First-principles data

At the hybrid DFT (HSE06) level, the (Mn_{Ga}–Fᵢ) defect complex in GaN (charge -1, spin 2, about Cs symmetry, nucleus: Ga with 4 N at 1.89 to 1.96 Å, 3.22 Å from the atom with the most spin, mean of 2 alike) (remark: the isotropic part lacks core polarization) shows an isotropic ⁶⁹Ga hyperfine coupling a of 9.28 MHz and an axial ⁶⁹Ga hyperfine coupling b (A∥ = a + 2b) of 0.68 MHz.
According to DD-PBE0 on HSE06 geometries, the (O_{P}–Vac_{Ga}) defect complex in GaP (charge 0, spin 1, about C3v symmetry, nucleus: Ga with 4 P at 2.34 to 2.37 Å, 2.34 Å from the atom with the most spin, mean of 3 alike) (remark: the isotropic part lacks core polarization) has an isotropic ⁶⁹Ga hyperfine coupling a of -19.2 MHz and an axial ⁶⁹Ga hyperfine coupling b (A∥ = a + 2b) of 0.91 MHz.
At the DD-PBE0 on HSE06 geometries level, C on O's site next to Zn on Ga's site in β-Ga2O3 (C2/m) (charge 0, spin 1/2, on the Ga site with 4 O at a mean 1.84 Å and the O site with 3 Ga at a mean 1.87 Å, about C1 symmetry, nucleus: Ga with 4 O at 1.80 to 2.00 Å, 2.8 Å from the atom with the most spin) (remark: the isotropic part lacks core polarization) shows an isotropic ⁶⁹Ga hyperfine coupling a of 78.6 MHz and an axial ⁶⁹Ga hyperfine coupling b (A∥ = a + 2b) of 5.99 MHz.
At the hybrid DFT (HSE06) level, the (Se_{As}–Vac_{Ga}) defect complex in GaAs (charge -1, spin 1/2, about Cs symmetry, nucleus: Ga with 4 As at 2.43 to 2.48 Å, 2.43 Å from the atom with the most spin, mean of 2 alike) (remark: probably depends on the cell's size; rough, as it's sensitive to the k-mesh; the isotropic part lacks core polarization) shows an isotropic ⁶⁹Ga hyperfine coupling a of -34.9 MHz and an axial ⁶⁹Ga hyperfine coupling b (A∥ = a + 2b) of 2.20 MHz.
According to DD-PBE0 on HSE06 geometries, the Co_{Ga} defect in InGaZnO₄ (P2/m, #10) (Ga and Zn ordered in rows, charge -1, spin 3/2, about Cs symmetry, nucleus: Ga with 5 O at 1.85 to 2.20 Å, 3.31 Å from the atom with the most spin, mean of 2 alike) (remark: the isotropic part lacks core polarization) has an isotropic ⁶⁹Ga hyperfine coupling a of 7.54 MHz and an axial ⁶⁹Ga hyperfine coupling b (A∥ = a + 2b) of 0.53 MHz.